Relaxed structures from a DFT study of the reaction O-Fe(iPr-amd)* + HCOOH → O-Fe(O2CH)* + HiPr-amd (co-reactant's ligand exchange; following O-H* + Fe(iPr-amd)2 → O-Fe(iPr-amd)* + HiPr-amd; the grafted Fe is bonded to one O and one OH of the surface; iPr-amd = N,N'-diisopropylacetamidinato) on α-cristobalite SiO2(101) with 4.9 single silanols per nm²

They can include metastable forms and reference structures, such as a clean host or a free molecule. Learned potentials proposed many of the starting structures, and made any amorphous part.

A slab (C9FeH34N2O66Si32), relaxed in r2SCAN+rVV10 with the first 40 atoms held:
144
Lattice="12.8567 0 0 -2.0524 12.6918 0 0 0 27.5" pbc="T T F"
H 7.08 2.814 6
H 3.353 5.987 6
H -0.375 9.16 6
H 8.755 12.333 6
H 1.73 0.184 6.474
H 10.859 3.357 6.474
H 7.132 6.53 6.474
H 3.405 9.703 6.474
O 5.86 1.102 7.332
O 2.133 4.275 7.332
O 11.262 7.448 7.332
O 7.535 10.621 7.332
Si 6.589 2.542 7.355
Si 2.862 5.715 7.355
Si -0.866 8.888 7.355
Si 8.264 12.061 7.355
Si 2.254 0.294 7.843
O 9.266 0.518 7.774
Si 11.383 3.467 7.843
O 5.539 3.691 7.774
Si 7.656 6.64 7.843
O 1.812 6.864 7.774
Si 3.929 9.813 7.843
O 10.942 10.037 7.774
O 0 2.816 7.898
O 9.129 5.989 7.898
O 5.402 9.162 7.898
O 1.675 12.335 7.898
Si 5.232 0.017 8.345
O 2.383 1.84 8.29
Si 1.505 3.19 8.345
O 11.512 5.013 8.29
Si 10.634 6.363 8.345
O 7.785 8.186 8.29
Si 6.907 9.536 8.345
O 4.058 11.358 8.29
O 7.806 2.577 8.414
O 4.078 5.75 8.414
O 0.351 8.923 8.414
O 9.48 12.096 8.414
Si 10.78 11.239 8.849
Si 9.104 1.719 8.85
O 10.408 2.672 8.865
Si 5.379 4.895 8.853
O 6.682 5.849 8.864
Si 1.647 8.066 8.858
O 2.957 9.012 8.862
O -0.778 12.197 8.863
O 5.286 0.633 9.841
O 1.517 3.797 9.839
O 10.651 7.005 9.826
O 6.94 10.163 9.829
O 8.888 1.147 10.344
O 10.565 10.664 10.34
O 5.201 4.345 10.363
O 1.426 7.503 10.355
O 1.702 11.639 11.144
Si 4.542 0.344 11.245
O 9.252 5.277 11.217
O 5.471 8.469 11.209
O 0.042 2.156 11.296
Si 0.855 3.556 11.286
Si 9.999 6.713 11.266
Si 6.249 9.887 11.253
O 3.578 1.603 11.568
O -0.14 4.782 11.616
O 8.938 7.879 11.636
O 5.222 11.089 11.58
Si 9.362 1.315 11.881
Si 5.669 4.538 11.902
Si 1.901 7.732 11.891
Si 11.076 10.851 11.865
O 10.822 0.667 12.093
O 7.15 3.951 12.146
O 3.37 7.081 12.086
O -0.33 10.219 12.083
O 9.494 2.87 12.301
O 5.747 6.095 12.333
O 2.034 9.279 12.287
O -1.712 12.407 12.296
Si 12.357 1.092 12.394
O 2.022 3.549 12.408
Si 8.708 4.275 12.378
O 11.148 6.755 12.4
Si 4.9 7.47 12.361
O 7.4 9.884 12.395
Si 1.206 10.688 12.411
O 5.663 0.303 12.454
Si 3.368 2.713 12.73
Si 8.745 9.055 12.723
O 8.281 0.543 12.806
O 4.634 3.708 12.823
Si -0.377 5.905 12.76
O 0.874 6.918 12.849
O 10.002 10.059 12.8
Si 5.009 12.184 12.75
O -0.28 1.793 13.844
O 8.962 4.995 13.822
O 5.052 8.228 13.802
O 1.423 11.452 13.761
H 9.872 4.946 14.149
O 3.225 1.971 14.175
O -0.734 5.173 14.173
H 5.914 8.179 14.227
O 8.503 8.41 14.219
H 4.664 10.496 14.183
O 4.795 11.454 14.185
H 6.936 2.423 14.333
H -0.341 4.307 14.332
H 8.793 7.498 14.347
H 2.359 1.598 14.383
Fe 4.71 0.079 14.497
H 12.199 1.282 14.594
H 10.275 11.152 15.087
C 6.789 2.355 15.417
H 8.569 9.896 15.412
C 9.344 11.637 15.417
H 5.318 3.942 15.502
H 6.999 4.505 15.476
O 11.283 0.141 15.551
N 5.786 1.317 15.576
H -0.35 12.422 15.581
H 8.46 0.992 15.654
H 8.903 2.703 15.741
O 8.339 10.812 15.665
C 6.325 3.743 15.872
C 8.141 1.969 16.018
H 1.017 10.359 16.158
N 4.237 0.039 16.367
C 1.815 0.084 16.612
H 1.792 1.177 16.619
C 5.097 1.008 16.669
H 6.318 3.838 16.958
H 8.102 1.926 17.108
C 1.092 10.725 17.184
C 1.088 12.251 17.171
H -1.088 12.419 17.197
H 2.02 10.346 17.614
H 0.253 10.334 17.765
C 5.226 1.625 18.032
H 6.221 2.032 18.187
H 4.506 2.437 18.156
H 1.193 12.616 18.202
H 5.031 0.883 18.806

A slab (C9FeH34N2O66Si32, net moment 4 μB), relaxed in r2SCAN+rVV10 with the first 40 atoms held:
144
Lattice="12.8567 0 0 -2.0524 12.6918 0 0 0 27.5" pbc="T T F"
H 7.08 2.814 6
H 3.353 5.987 6
H -0.375 9.16 6
H 8.755 12.333 6
H 1.73 0.184 6.474
H 10.859 3.357 6.474
H 7.132 6.53 6.474
H 3.405 9.703 6.474
O 5.86 1.102 7.332
O 2.133 4.275 7.332
O 11.262 7.448 7.332
O 7.535 10.621 7.332
Si 6.589 2.542 7.355
Si 2.862 5.715 7.355
Si -0.866 8.888 7.355
Si 8.264 12.061 7.355
Si 2.254 0.294 7.843
O 9.266 0.518 7.774
Si 11.383 3.467 7.843
O 5.539 3.691 7.774
Si 7.656 6.64 7.843
O 1.812 6.864 7.774
Si 3.929 9.813 7.843
O 10.942 10.037 7.774
O 0 2.816 7.898
O 9.129 5.989 7.898
O 5.402 9.162 7.898
O 1.675 12.335 7.898
Si 5.232 0.017 8.345
O 2.383 1.84 8.29
Si 1.505 3.19 8.345
O 11.512 5.013 8.29
Si 10.634 6.363 8.345
O 7.785 8.186 8.29
Si 6.907 9.536 8.345
O 4.058 11.358 8.29
O 7.806 2.577 8.414
O 4.078 5.75 8.414
O 0.351 8.923 8.414
O 9.48 12.096 8.414
Si 10.78 11.24 8.847
Si 9.104 1.719 8.852
O 10.408 2.673 8.865
Si 5.379 4.893 8.856
O 6.681 5.848 8.864
Si 1.648 8.066 8.858
O 2.957 9.013 8.863
O -0.777 12.197 8.864
O 5.274 0.645 9.831
O 1.521 3.82 9.827
O 10.649 7.005 9.827
O 6.933 10.16 9.832
O 8.902 1.144 10.346
O 10.566 10.667 10.339
O 5.206 4.334 10.366
O 1.431 7.507 10.357
O 9.239 5.29 11.223
O 5.491 8.473 11.246
O 1.758 11.648 11.205
Si 4.592 0.363 11.266
O 0.082 2.156 11.281
Si 0.861 3.574 11.271
Si 9.997 6.72 11.268
Si 6.257 9.9 11.268
O 3.59 1.596 11.592
O -0.155 4.78 11.606
O 8.948 7.893 11.645
O 5.234 11.099 11.603
Si 9.389 1.32 11.88
Si 5.677 4.521 11.907
Si 1.914 7.719 11.893
Si 11.094 10.855 11.857
O 10.858 0.685 12.083
O 3.383 7.07 12.081
O -0.308 10.222 12.055
O 7.157 3.93 12.157
O 9.522 2.88 12.283
O 5.756 6.078 12.328
O 2.046 9.264 12.307
O -1.682 12.41 12.29
O 5.742 0.369 12.421
Si 12.393 1.098 12.381
O 2.035 3.593 12.383
Si 8.714 4.272 12.378
O 11.151 6.759 12.399
Si 4.912 7.456 12.375
O 7.426 9.908 12.395
Si 1.223 10.669 12.419
Si 3.355 2.726 12.722
Si 8.762 9.073 12.729
O 8.335 0.545 12.823
O 4.64 3.693 12.838
Si -0.379 5.902 12.754
O 0.882 6.901 12.844
O 10.031 10.065 12.804
Si 5.035 12.21 12.772
O -0.23 1.804 13.832
O 8.972 4.981 13.826
O 5.042 8.173 13.836
O 1.404 11.392 13.806
H 9.884 4.934 14.149
O 3.078 1.984 14.159
O -0.732 5.166 14.167
H 5.916 8.181 14.24
O 8.516 8.445 14.231
H 4.641 10.558 14.222
O 4.878 11.492 14.212
H -0.353 4.292 14.314
H 2.146 1.899 14.405
H 8.824 7.543 14.38
H 6.79 2.112 14.461
H 12.196 1.32 14.574
Fe 4.26 0.12 14.747
H 10.235 11.251 15.04
H 5.389 3.948 15.447
H 7.129 4.262 15.368
H 8.559 9.967 15.407
C 9.3 11.722 15.38
O 11.218 0.225 15.501
C 6.633 2.17 15.545
O 8.317 10.881 15.654
N 5.502 1.284 15.786
C 6.361 3.649 15.843
H 8.127 0.643 15.916
H 8.774 2.287 15.859
H 1.218 0.509 16.075
C 7.929 1.679 16.193
N 3.777 0.323 16.777
C 4.765 1.196 16.902
H 1.672 2.01 16.909
H 6.381 3.87 16.911
H 0.081 10.96 16.901
C 1.447 0.95 17.051
H 7.885 1.739 17.283
C 2.644 0.215 17.661
H 0.553 0.866 17.673
C 0.259 11.433 17.871
H 4.431 2.925 18.133
C 5.003 1.994 18.154
H 6.053 2.251 18.261
H 1.094 10.914 18.344
H -0.63 11.309 18.494
H 2.857 0.668 18.64
H 4.694 1.43 19.032

A slab (C9FeH34N2O66Si32), relaxed in r2SCAN+rVV10 with the first 40 atoms held:
144
Lattice="12.8567 0 0 -2.0524 12.6918 0 0 0 27.5" pbc="T T F"
H 7.08 2.814 6
H 3.353 5.987 6
H -0.375 9.16 6
H 8.755 12.333 6
H 1.73 0.184 6.474
H 10.859 3.357 6.474
H 7.132 6.53 6.474
H 3.405 9.703 6.474
O 5.86 1.102 7.332
O 2.133 4.275 7.332
O 11.262 7.448 7.332
O 7.535 10.621 7.332
Si 6.589 2.542 7.355
Si 2.862 5.715 7.355
Si -0.866 8.888 7.355
Si 8.264 12.061 7.355
Si 2.254 0.294 7.843
O 9.266 0.518 7.774
Si 11.383 3.467 7.843
O 5.539 3.691 7.774
Si 7.656 6.64 7.843
O 1.812 6.864 7.774
Si 3.929 9.813 7.843
O 10.942 10.037 7.774
O 0 2.816 7.898
O 9.129 5.989 7.898
O 5.402 9.162 7.898
O 1.675 12.335 7.898
Si 5.232 0.017 8.345
O 2.383 1.84 8.29
Si 1.505 3.19 8.345
O 11.512 5.013 8.29
Si 10.634 6.363 8.345
O 7.785 8.186 8.29
Si 6.907 9.536 8.345
O 4.058 11.358 8.29
O 7.806 2.577 8.414
O 4.078 5.75 8.414
O 0.351 8.923 8.414
O 9.48 12.096 8.414
Si 9.103 1.721 8.844
O 10.409 2.672 8.867
Si 5.379 4.896 8.852
O 6.682 5.848 8.864
Si 1.648 8.066 8.859
O 2.956 9.015 8.862
Si 10.777 11.235 8.859
O -0.779 12.195 8.862
O 1.516 3.808 9.834
O 10.666 7.007 9.821
O 6.933 10.172 9.824
O 5.287 0.617 9.851
O 8.865 1.157 10.335
O 5.199 4.341 10.359
O 1.446 7.502 10.359
O 10.562 10.669 10.355
Si 4.527 0.342 11.249
O 9.213 5.331 11.219
O 5.452 8.497 11.215
Si 6.243 9.908 11.25
O 1.664 11.652 11.157
O 0.048 2.164 11.288
Si 0.845 3.572 11.277
Si 9.985 6.757 11.253
O 3.586 1.619 11.562
O -0.156 4.794 11.605
O 8.953 7.957 11.572
O 5.215 11.123 11.56
Si 9.358 1.354 11.86
Si 5.665 4.551 11.896
Si 1.898 7.74 11.902
Si 11.041 10.853 11.896
O 10.809 0.69 12.049
O 3.37 7.11 12.139
O -0.36 10.227 12.122
O 7.142 3.957 12.153
O 9.502 2.911 12.265
O 5.745 6.11 12.31
O 2.01 9.292 12.289
O -1.73 12.419 12.297
Si 12.34 1.102 12.376
O 2.013 3.568 12.4
Si 8.697 4.307 12.37
O 11.129 6.773 12.395
Si 4.91 7.492 12.378
O 7.385 9.92 12.394
Si 1.178 10.694 12.424
O 5.637 0.28 12.482
Si 3.359 2.735 12.715
Si -0.399 5.919 12.749
Si 8.715 9.059 12.738
Si 5.021 12.217 12.728
O 8.265 0.604 12.795
O 4.624 3.727 12.82
O 0.859 6.922 12.844
O 9.965 10.079 12.841
O 12.527 1.814 13.83
O 8.949 5.003 13.826
O 5.116 8.234 13.818
O 1.428 11.453 13.774
H 9.866 4.983 14.139
O 8.396 8.297 14.141
O 3.199 1.983 14.157
O -0.758 5.177 14.158
H 8.702 7.386 14.224
H 6.016 8.234 14.172
H 4.706 10.548 14.193
O 4.977 11.479 14.187
H -0.378 4.301 14.299
H 2.322 1.635 14.363
H 6.846 2.499 14.362
Fe 4.64 0.137 14.497
H 12.04 1.335 14.529
O 10.743 0.191 15.113
H 6.731 11.512 15.055
C 6.658 2.458 15.441
H 5.106 3.975 15.446
H 6.758 4.614 15.413
O 7.491 11.003 15.411
C 8.601 11.716 15.427
H -0.445 12.42 15.502
N 5.708 1.367 15.597
H 8.419 1.229 15.744
C 6.116 3.836 15.834
H 9.445 11.105 15.77
H 8.716 2.964 15.876
C 8.003 2.169 16.107
H 0.963 10.398 16.151
N 4.122 0.11 16.352
C 1.691 0.101 16.529
H 1.643 1.194 16.523
C 4.965 1.088 16.666
H 6.095 3.979 16.915
C 0.962 12.308 17.133
H -1.215 12.422 17.101
H 7.908 2.105 17.193
C 1.002 10.783 17.172
H 1.926 10.435 17.635
H 0.157 10.382 17.736
C 5.02 1.755 18.01
H 4.278 2.555 18.072
H 3.082 0.002 18.159
H 5.998 2.188 18.196
H 4.804 1.037 18.801

A slab (C9FeH34N2O66Si32, net moment 4 μB), relaxed in r2SCAN+rVV10 with the first 40 atoms held:
144
Lattice="12.8567 0 0 -2.0524 12.6918 0 0 0 27.5" pbc="T T F"
H 7.08 2.814 6
H 3.353 5.987 6
H -0.375 9.16 6
H 8.755 12.333 6
H 1.73 0.184 6.474
H 10.859 3.357 6.474
H 7.132 6.53 6.474
H 3.405 9.703 6.474
O 5.86 1.102 7.332
O 2.133 4.275 7.332
O 11.262 7.448 7.332
O 7.535 10.621 7.332
Si 6.589 2.542 7.355
Si 2.862 5.715 7.355
Si -0.866 8.888 7.355
Si 8.264 12.061 7.355
Si 2.254 0.294 7.843
O 9.266 0.518 7.774
Si 11.383 3.467 7.843
O 5.539 3.691 7.774
Si 7.656 6.64 7.843
O 1.812 6.864 7.774
Si 3.929 9.813 7.843
O 10.942 10.037 7.774
O 0 2.816 7.898
O 9.129 5.989 7.898
O 5.402 9.162 7.898
O 1.675 12.335 7.898
Si 5.232 0.017 8.345
O 2.383 1.84 8.29
Si 1.505 3.19 8.345
O 11.512 5.013 8.29
Si 10.634 6.363 8.345
O 7.785 8.186 8.29
Si 6.907 9.536 8.345
O 4.058 11.358 8.29
O 7.806 2.577 8.414
O 4.078 5.75 8.414
O 0.351 8.923 8.414
O 9.48 12.096 8.414
Si 9.103 1.722 8.841
O 10.41 2.671 8.867
Si 5.379 4.894 8.852
O 6.681 5.848 8.864
Si 1.649 8.065 8.859
O 2.955 9.016 8.863
Si 10.777 11.237 8.86
O -0.776 12.193 8.863
O 5.268 0.619 9.847
O 1.543 3.822 9.828
O 10.668 7.003 9.823
O 6.928 10.169 9.827
O 8.859 1.156 10.329
O 5.206 4.325 10.357
O 1.448 7.492 10.357
O 10.558 10.695 10.366
O 0.121 2.13 11.245
O 9.208 5.332 11.222
O 5.464 8.493 11.232
O 1.719 11.648 11.24
Si 4.582 0.345 11.283
Si 0.87 3.562 11.263
Si 9.995 6.75 11.259
Si 6.253 9.906 11.263
O 3.609 1.6 11.614
O -0.163 4.755 11.59
O 8.978 7.957 11.59
O 5.229 11.115 11.594
Si 9.387 1.353 11.841
Si 5.686 4.536 11.89
Si 1.91 7.701 11.9
Si 11.048 10.862 11.905
O 10.847 0.689 11.983
O 3.387 7.08 12.124
O -0.35 10.227 12.095
O 9.537 2.91 12.244
O 7.156 3.927 12.153
Si 12.363 1.111 12.346
O 5.773 6.096 12.287
O 2.01 9.251 12.305
O -1.713 12.421 12.347
O 2.03 3.581 12.397
Si 8.71 4.292 12.367
O 11.146 6.745 12.395
Si 4.925 7.47 12.378
O 7.406 9.918 12.395
Si 1.186 10.651 12.44
O 5.722 0.332 12.455
Si 3.371 2.744 12.721
Si -0.39 5.875 12.743
Si 5.058 12.239 12.743
O 8.334 0.593 12.801
O 4.638 3.732 12.831
O 0.876 6.869 12.836
Si 8.732 9.061 12.754
O 9.985 10.08 12.854
O 12.473 1.899 13.772
O 8.958 4.978 13.828
O 5.113 8.172 13.836
O 1.398 11.337 13.843
H 9.874 4.963 14.141
O -0.73 5.109 14.143
O 3.141 1.992 14.167
H -0.464 4.181 14.19
H 8.707 7.39 14.242
H 6.017 8.215 14.175
O 8.406 8.302 14.156
O 5.076 11.544 14.223
H 4.628 10.694 14.319
H 11.891 1.501 14.456
H 2.288 2.117 14.601
Fe 4.043 0.093 14.859
H 6.768 11.572 14.989
O 10.579 0.517 15.114
H 7.035 1.353 15.077
H 5.863 3.509 15.317
O 7.598 11.171 15.341
C 8.593 12.028 15.389
H 9.515 11.532 15.722
H 7.556 3.57 15.817
H 0.893 1 15.855
N 5.327 0.984 16.1
C 6.633 1.627 16.057
C 6.576 3.157 16.066
H -0.694 11.325 16.662
N 3.32 0.383 16.803
H 1.496 2.397 16.781
C 1.096 1.381 16.86
H 8.627 1.438 16.871
H 6.279 3.561 17.035
H 5.584 12.668 17.027
C 4.414 1.078 17.078
C 7.622 1.066 17.081
H 0.144 1.435 17.394
C 2.091 0.449 17.556
C -0.548 11.736 17.665
H 7.368 1.346 18.105
H 0.135 11.073 18.197
H -1.507 11.744 18.188
C 4.556 1.901 18.328
H 3.939 2.801 18.26
H 5.581 2.208 18.5
H 2.268 0.832 18.57
H 4.213 1.335 19.195

A slab (C9FeH34N2O66Si32), relaxed in r2SCAN+rVV10 with the first 40 atoms held:
144
Lattice="12.8567 0 0 -2.0524 12.6918 0 0 0 27.5" pbc="T T F"
H 7.08 2.814 6
H 3.353 5.987 6
H -0.375 9.16 6
H 8.755 12.333 6
H 1.73 0.184 6.474
H 10.859 3.357 6.474
H 7.132 6.53 6.474
H 3.405 9.703 6.474
O 5.86 1.102 7.332
O 2.133 4.275 7.332
O 11.262 7.448 7.332
O 7.535 10.621 7.332
Si 6.589 2.542 7.355
Si 2.862 5.715 7.355
Si -0.866 8.888 7.355
Si 8.264 12.061 7.355
Si 2.254 0.294 7.843
O 9.266 0.518 7.774
Si 11.383 3.467 7.843
O 5.539 3.691 7.774
Si 7.656 6.64 7.843
O 1.812 6.864 7.774
Si 3.929 9.813 7.843
O 10.942 10.037 7.774
O 0 2.816 7.898
O 9.129 5.989 7.898
O 5.402 9.162 7.898
O 1.675 12.335 7.898
Si 5.232 0.017 8.345
O 2.383 1.84 8.29
Si 1.505 3.19 8.345
O 11.512 5.013 8.29
Si 10.634 6.363 8.345
O 7.785 8.186 8.29
Si 6.907 9.536 8.345
O 4.058 11.358 8.29
O 7.806 2.577 8.414
O 4.078 5.75 8.414
O 0.351 8.923 8.414
O 9.48 12.096 8.414
Si 9.103 1.72 8.847
Si 5.38 4.897 8.848
O 10.408 2.671 8.866
O 6.681 5.853 8.863
Si 1.644 8.061 8.851
O 2.955 9.009 8.865
Si 10.782 11.241 8.852
O -0.775 12.197 8.861
O 5.281 0.634 9.844
O 1.546 3.786 9.843
O 10.645 7.008 9.826
O 6.935 10.154 9.837
O 8.867 1.141 10.334
O 1.395 7.448 10.322
O 5.214 4.345 10.355
O 10.592 10.685 10.353
O 9.267 5.28 11.229
O 1.745 11.622 11.172
Si 4.554 0.344 11.256
O 0.072 2.125 11.267
Si 0.89 3.52 11.291
Si 10.025 6.71 11.28
O 5.484 8.486 11.266
Si 6.292 9.886 11.285
O 3.586 1.582 11.616
O -0.12 4.738 11.611
O 5.267 11.086 11.639
O 8.971 7.873 11.685
Si 1.911 7.65 11.842
Si 9.386 1.313 11.854
Si 5.692 4.539 11.887
Si -1.74 10.872 11.877
O 10.836 0.635 12.016
O 3.382 6.98 11.983
O 7.168 3.931 12.128
O -0.291 10.226 12.085
O 2.065 9.2 12.209
O 9.531 2.867 12.267
O 5.777 6.094 12.334
Si 4.882 7.439 12.338
O -1.686 12.42 12.336
Si 12.354 1.092 12.378
O 2.036 3.506 12.432
Si 8.725 4.26 12.371
O 11.194 6.728 12.391
O 7.454 9.876 12.407
Si 1.266 10.615 12.397
O 5.685 0.31 12.461
O 8.309 0.573 12.815
Si 3.398 2.704 12.78
O 4.648 3.737 12.811
Si -0.352 5.853 12.76
O 0.914 6.856 12.845
Si 8.808 9.063 12.762
O 10.049 10.081 12.811
Si 5.04 12.216 12.762
O 12.445 1.858 13.802
O 8.943 4.943 13.835
O 4.982 8.216 13.777
O 1.56 11.265 13.792
H 9.859 4.982 14.146
O 3.3 2.006 14.232
O -0.701 5.113 14.168
O 4.789 11.556 14.235
H -0.399 4.199 14.261
O 8.704 8.485 14.291
H 4.757 10.591 14.276
H 6.852 2.451 14.382
H 8.402 7.579 14.409
H 4.612 7.769 14.542
Fe 2.659 12.673 14.49
H 12.113 1.35 14.572
H 4.102 2.091 14.829
H 10.207 11.243 15.019
H 8.548 9.951 15.419
C 9.297 11.705 15.427
C 6.685 2.373 15.463
H 5.447 4.152 15.472
O 11.231 0.204 15.603
N 5.548 1.458 15.575
H 8.172 0.813 15.728
H 7.179 4.463 15.67
O 8.322 10.857 15.718
H 8.823 2.452 15.764
H -0.093 11.494 15.77
C 6.364 3.79 15.943
C 7.978 1.83 16.069
H 1.895 9.959 16.114
N 2.237 12.577 16.37
C 5.09 0.873 16.705
C -0.015 11.811 16.813
H 1.662 0.141 16.889
H 6.231 3.841 17.026
C 1.968 10.298 17.15
H 7.949 1.826 17.161
C 1.451 11.733 17.239
H -0.635 11.161 17.436
H 3.012 10.243 17.465
H 1.378 9.631 17.782
C 5.423 1.244 18.119
H 5.998 2.162 18.17
H 1.544 12.08 18.276
H 6.002 0.447 18.591
H 4.509 1.374 18.701

A slab (C9FeH34N2O66Si32, net moment 4 μB), relaxed in r2SCAN+rVV10 with the first 40 atoms held:
144
Lattice="12.8567 0 0 -2.0524 12.6918 0 0 0 27.5" pbc="T T F"
H 7.08 2.814 6
H 3.353 5.987 6
H -0.375 9.16 6
H 8.755 12.333 6
H 1.73 0.184 6.474
H 10.859 3.357 6.474
H 7.132 6.53 6.474
H 3.405 9.703 6.474
O 5.86 1.102 7.332
O 2.133 4.275 7.332
O 11.262 7.448 7.332
O 7.535 10.621 7.332
Si 6.589 2.542 7.355
Si 2.862 5.715 7.355
Si -0.866 8.888 7.355
Si 8.264 12.061 7.355
Si 2.254 0.294 7.843
O 9.266 0.518 7.774
Si 11.383 3.467 7.843
O 5.539 3.691 7.774
Si 7.656 6.64 7.843
O 1.812 6.864 7.774
Si 3.929 9.813 7.843
O 10.942 10.037 7.774
O 0 2.816 7.898
O 9.129 5.989 7.898
O 5.402 9.162 7.898
O 1.675 12.335 7.898
Si 5.232 0.017 8.345
O 2.383 1.84 8.29
Si 1.505 3.19 8.345
O 11.512 5.013 8.29
Si 10.634 6.363 8.345
O 7.785 8.186 8.29
Si 6.907 9.536 8.345
O 4.058 11.358 8.29
O 7.806 2.577 8.414
O 4.078 5.75 8.414
O 0.351 8.923 8.414
O 9.48 12.096 8.414
Si 9.102 1.721 8.842
Si 5.38 4.894 8.847
O 10.409 2.67 8.867
O 6.679 5.853 8.863
Si 1.647 8.062 8.851
O 2.955 9.013 8.865
Si 10.783 11.24 8.855
O -0.775 12.198 8.863
O 5.246 0.648 9.837
O 1.551 3.801 9.835
O 10.649 7.01 9.827
O 6.923 10.169 9.828
O 8.862 1.14 10.328
O 5.22 4.308 10.34
O 1.427 7.45 10.328
O 10.615 10.678 10.361
O 9.304 5.267 11.235
Si 4.601 0.379 11.295
O 0.17 2.116 11.307
Si 0.936 3.539 11.3
Si 10.051 6.7 11.288
O 5.55 8.48 11.297
Si 6.317 9.899 11.292
O 1.816 11.637 11.265
O -0.108 4.73 11.622
O 3.608 1.579 11.705
O 8.989 7.849 11.713
O 5.295 11.085 11.682
Si 9.455 1.306 11.82
Si 1.963 7.639 11.843
O 10.907 0.622 11.909
Si 5.733 4.499 11.862
Si -1.697 10.852 11.882
O 3.437 6.976 11.989
O 7.209 3.875 12.081
O -0.239 10.22 12.082
O 9.598 2.854 12.247
O 2.115 9.187 12.224
O 5.848 6.062 12.263
Si 4.95 7.402 12.344
O -1.643 12.396 12.35
O 5.801 0.388 12.409
Si 12.4 1.068 12.366
O 2.095 3.582 12.417
Si 8.756 4.228 12.356
O 11.229 6.734 12.389
O 7.528 9.932 12.362
Si 1.312 10.591 12.428
Si 5.101 12.273 12.749
O 8.44 0.539 12.823
Si 3.415 2.738 12.839
O 4.704 3.726 12.82
Si -0.319 5.857 12.763
O 0.959 6.845 12.84
Si 8.837 9.069 12.752
O 10.114 10.038 12.826
O 12.386 1.797 13.815
O 8.931 4.894 13.834
O 5.1 8.091 13.814
O 1.582 11.182 13.866
H 9.84 4.958 14.159
O -0.669 5.142 14.184
O 3.184 2.176 14.319
H -0.324 4.25 14.313
O 8.605 8.547 14.295
O 4.788 11.689 14.257
H 6.478 2.391 14.383
H 8.257 7.655 14.401
H 11.877 1.333 14.502
H 4.498 7.809 14.505
H 5.539 11.401 14.798
H 3.973 1.91 14.871
Fe 2.767 12.213 14.867
H 9.487 11.093 15.007
H 7.726 9.953 15.093
C 8.56 11.657 15.193
O 10.562 0.162 15.293
O 7.471 10.883 15.295
H 6.618 4.533 15.356
C 6.378 2.396 15.474
H 4.93 4.019 15.498
H 8.079 1.067 15.72
N 5.366 1.362 15.731
H 8.493 2.776 15.681
C 5.946 3.821 15.842
C 7.754 2.057 16.041
H -0.081 11.357 16.822
C 5.015 0.893 16.949
H 5.99 4.009 16.916
N 2.359 12.418 16.873
H 1.941 9.806 17.035
H 7.767 2.083 17.133
H 1.906 0.157 17.765
C 0.19 11.811 17.778
C 2.176 10.282 17.99
C 1.706 11.733 17.965
H 5.901 2.456 18.141
H 3.255 10.227 18.143
C 5.249 1.599 18.254
H -0.331 11.282 18.579
H 4.295 1.948 18.656
H 1.681 9.723 18.786
H 1.964 12.2 18.924
H 5.685 0.92 18.988
